clean wurtzite ZnO(10-10) surface, recoil ejection of Zn from the surface, kick 50° from the outward normal at a random open azimuth to the Zn atom with 3 Zn-O bonds to the surface, 0.34 Å below the highest atom, 1.34 nm² cell at 0 K, single trajectory after a 10.81 eV recoil | r2SCAN molecular dynamics (remark: may be off, as the trajectory didn't conserve energy well) | upward displacement of the Zn atom at 169.39 fs 3.52 Å | upward displacement of the Zn atom at 217.39 fs 4.02 Å